Computed values

* potassium pyrosulfate [#15]: r2SCAN d_NN(S–O) 1.44 Å, d_NN(K–O) 2.71 Å
* C12H15BN2 [P21/m]: r²SCAN+rVV10 shifted to the HSE06 gap direct absorption onset at α = 1 μm⁻¹ 4.19 eV, theoretical excess of the optical onset over the energy gap 0.21 eV, direct absorption onset at α = 10 μm⁻¹ 4.35 eV, α_dir(589 nm) 0.00 per μm, ideal solar cell efficiency for a 0.5 μm thick absorber with direct absorption only 0.0 %